Computed values

compound, system, method, remark, result
a-InGaZnO4 at a low density of 5.53 g/cm³, "O atom (bonded to 2 Ga and 1 Zn; 3.29 Å from the defect) at interstitial H (charge -1; as a hydroxyl; nearest metals Zn at 2.3 Å, Zn at 2.4 Å, Ga at 3.0 Å, In at 3.0 Å and Zn at 3.0 Å)", HSE06 on r2SCAN geometries, "such values missed their lab check; a learned potential made the glass; metals trap two of the electrons, and in HSE06 such forms are almost never as stable as charge +1; includes a lasting rearrangement of the glass", electric quadrupole coupling constant C_Q of the O-17 nucleus 5.85 MHz
a-InGaZnO (In:Ga:Zn = 5:1:3), "O atom (bonded to 2 In and 1 Ga; 3.50 Å from the defect) at an O vacancy (charge +2; the missing O was bonded to 1 Ga and 2 Zn; nearest metals Zn at 2.4 Å, Zn at 2.5 Å, Ga at 2.7 Å, In at 2.9 Å and Ga at 3.4 Å)", HSE06 on r2SCAN geometries, "such values missed their lab check; a learned potential made the glass; the sign means little, as η is near 1", electric quadrupole coupling constant C_Q of the O-17 nucleus -4.77 MHz
non-crystalline Ga2O3, "O atom (bonded to 3 Ga; to 4 Ga without the defect; 3.40 Å from the defect) at interstitial H (charge -1; as a hydroxyl; nearest metals Ga at 2.4 Å, Ga at 2.4 Å, Ga at 2.8 Å, Ga at 3.0 Å and Ga at 3.3 Å)", r2SCAN meta-GGA, "such values missed their lab check; a learned potential made the glass; metals trap two of the electrons, and in HSE06 such forms are almost never as stable as charge +1; includes a lasting rearrangement of the glass", electric quadrupole coupling constant C_Q of the O-17 nucleus 5.15 MHz; electric-field-gradient (EFG) asymmetry η 0.39
amorphous In-Ga-Zn oxide (In:Ga:Zn = 2:1:1), "O atom (bonded to 2 In and 1 Ga at 1.87 to 2.10 Å), defect-free, quenched sample 3", HSE06 on r2SCAN geometries, such values missed their lab check; a learned potential made the glass, electric quadrupole coupling constant C_Q of the O-17 nucleus 4.36 MHz
a-InGaZnO (In:Ga:Zn = 1:3:2), "O atom (bonded to 1 In and 2 Ga; 3.45 Å from the defect) at an O vacancy (charge 0; the missing O was bonded to 1 In, 1 Ga and 1 Zn; nearest metals Ga at 1.4 Å, Zn at 1.6 Å, In at 2.4 Å, Ga at 3.1 Å and In at 3.4 Å)", r2SCAN meta-GGA, such values missed their lab check; a learned potential made the glass, electric quadrupole coupling constant C_Q of the O-17 nucleus -5.02 MHz; electric-field-gradient (EFG) asymmetry η 0.89
a-InGaZnO (In:Ga:Zn = 4:2:3), "O atom (bonded to 2 In, 1 Ga and 1 Zn; 2.83 Å from the defect) at an O vacancy holding two H (charge 0; as two H on metals; the missing O was bonded to 3 In; nearest metals In at 2.0 Å, In at 2.2 Å, In at 2.3 Å, Ga at 3.0 Å and Zn at 3.1 Å)", LAK on r2SCAN geometries, such values missed their lab check; a learned potential made the glass, electric quadrupole coupling constant C_Q of the O-17 nucleus -2.70 MHz
a-InGaZnO (In:Ga:Zn = 1:1:2), "O atom (bonded to 1 In, 1 Ga and 1 Zn; 2.94 Å from the defect) at interstitial H (charge -1; as a hydroxyl; nearest metals Ga at 2.5 Å, Zn at 2.8 Å, In at 2.9 Å, Ga at 3.0 Å and Zn at 3.3 Å)", r2SCAN meta-GGA, "such values missed their lab check; a learned potential made the glass; metals trap two of the electrons, and in HSE06 such forms are almost never as stable as charge +1; includes a lasting rearrangement of the glass", electric quadrupole coupling constant C_Q of the O-17 nucleus 5.47 MHz; electric-field-gradient (EFG) asymmetry η 0.45
a-InGaZnO (In:Ga:Zn = 5:1:6), "O atom (bonded to 1 In, 1 Ga and 1 Zn; 3.04 Å from the defect) at interstitial H (charge +1; as a hydroxyl; nearest metals Zn at 2.6 Å, In at 2.7 Å, In at 2.7 Å, In at 2.9 Å and Zn at 2.9 Å)", r2SCAN meta-GGA, such values missed their lab check; a learned potential made the glass, electric quadrupole coupling constant C_Q of the O-17 nucleus 4.94 MHz; electric-field-gradient (EFG) asymmetry η 0.16
a-InGaZnO (In:Ga:Zn = 2:1:3), "O atom (bonded to 1 In, 2 Ga and 1 Zn; 2.85 Å from the defect) at an O vacancy holding one H (charge -1; as H on metal; the missing O was bonded to 2 In and 1 Zn; nearest metals Zn at 1.8 Å, In at 2.1 Å, In at 2.3 Å, In at 3.3 Å and In at 3.4 Å)", r2SCAN meta-GGA, "such values missed their lab check; a learned potential made the glass; metals trap two of the electrons, and in HSE06 such forms are almost never as stable as charge +1; includes a lasting rearrangement of the glass", electric quadrupole coupling constant C_Q of the O-17 nucleus 3.90 MHz; electric-field-gradient (EFG) asymmetry η 0.60